Computed values

Crystal	Space group	Case	Method	Result
Mo₄SSe₅Te₂	Pm	neutral sulfur-on-tellurium antisite (site 1 of 2), pure-element reservoirs, 24-atom supercell	MACE-MPA-0+D3(BJ) (machine-learned potential)	defect formation energy -1.16 eV
tungsten phosphide (WP)	P6̄m2	(112̄0)-oriented surface, slab thickness = 9.6 Å	MACE-MPA-0 (machine-learned potential)	surface formation energy 2.20 J/m2